Simulation summary

[DFT (PBEsol)] hexagonal Sc3GaO [P63/mmc, #194]: elastic constant C44 = 53.24 GPa, Poisson's ratio (Hill average) = 0.226, longitudinal speed of sound in a polycrystal = 6.378 km/s, transverse speed of sound in a polycrystal = 3.793 km/s, elastic Debye temperature = 494.6 K
[DFT (PBEsol)] monoclinic Cs2NaRhI4Br2 [C2/m, #12], same cell size and shape as Rb2NaRhI4Br2: calculated band gap = 1.30 eV
[N12] orthorhombic In5GaP4Sb2 [C222, #21]: volume = 26.9 Å³/atom
[DFT (PBEsol)] monoclinic CaPbCdO2I2 [Cm, #8]: formation energy = -1.52 eV/atom
[r2SCAN meta-GGA] tetragonal AlTiPt6 [P4/mmm, #123]: volume = 14.9 Å³/atom
[r2SCAN meta-GGA] K2Mg2SbBi [P4mm]: formation energy = -0.68 eV/atom
[DFT (PBEsol)] tetragonal PrScSi [I4/mmm, #139]: formation energy = -0.57 eV/atom
[MS2] RbMg4Sb3 [P4/mmm]: volume = 31.2 Å³/atom
[HSE06 hybrid DFT] monoclinic Ag4TiTeS3 [Cm, #8]: mean distance from Te to its 5 nearest neighbours = 2.768 Å, mean distance from S to its 5 nearest neighbours = 2.530 Å
[mBJ] monoclinic ordered Sn2.5Ge0.5Si2C [Cm, #8], +2% equibiaxial strain in (001): calculated band gap = 0.00 eV
[BEEF-vdW] cubic Ru4Ni3PdP4 [P-43m, #215]: volume = 13.5 Å³/atom
[MACE-MPA-0 (machine-learned potential)] TiAuZn2 [P4/mmm] (remark: without LO-TO splitting): highest zone-center phonon = 210 cm-1
[HISS] rhombohedral ordered GaP0.2As0.6Sb0.2 [R3m, #160], uniaxially strained by +2.25% along [11-20]: calculated band gap = 0.77 eV
[HSE06+D3] Al2SeSCl2 [P-1]: calculated smallest direct gap = 4.828 eV
[DFT (PBEsol)] NbRuSi [I4mm]: bulk modulus = 235 GPa
[B1WC] Cs2LiBiCl6 [Fm-3m]: calculated smallest direct gap = 4.978 eV